According to transition-state theory with Eckart tunneling on CCSD(T)//ωB97X-D3(BJ), the reaction of VOCl3 with SiH2Cl2 to form VO(SiHCl2)Cl2 and HCl in the gas phase (remark: not checked against measurements; its basis overbinds saddles with such heavy atoms, so the barrier is probably too low) has a log10 of the bimolecular rate constant in cm³/(molecule·s) at 100 °C (high-pressure limit) of -36.6, a log10 of the bimolecular rate constant in cm³/(molecule·s) at 200 °C (high-pressure limit) of -31.9, a log10 of the bimolecular rate constant in cm³/(molecule·s) at 300 °C (high-pressure limit) of -28.8 and a log10 of the bimolecular rate constant in cm³/(molecule·s) at 400 °C (high-pressure limit) of -26.6.